First-principles data

According to r²SCAN with spin–orbit coupling, p-type transport in sibirskite (CaBO2(OH)) has a highest power factor over relaxation time (300 K) of 17 ×10¹⁰ W/(m K² s), a highest power factor over relaxation time (600 K) of 26 ×10¹⁰ W/(m K² s) and a highest power factor over relaxation time (900 K) of 25 ×10¹⁰ W/(m K² s).